DFT results

SiO₂ on Si₀.₇₅Ge₀.₂₅(001) pseudomorphic to Si, Si dangling bond (backed by two Si and one Ge, a centre of the Pb family) near the interface, 0.9 Å into the Si0.75Ge0.25 from interface 1, total charge 0, reaction: Si-H + H2S → Si-SH + H2 | r2SCAN meta-GGA (remark: one path at one site in one model; not checked against measurements) | ΔE_TS relative to a lone neutral passivated DB and H₂S gas: 1.92 eV